Computed values

Q: What does vdW-DF-C09 give for MgCd2ZnTe4 (Cm)?
A: The reciprocal of the direction-averaged inverse hole effective mass is 0.225 m_e.

Q: What does PBE+SOC give for orthorhombic AsCaIMg (Pmm2, #25) (remark: doubtful)?
A: The reciprocal of the direction-averaged inverse hole effective mass is 1.996 m_e.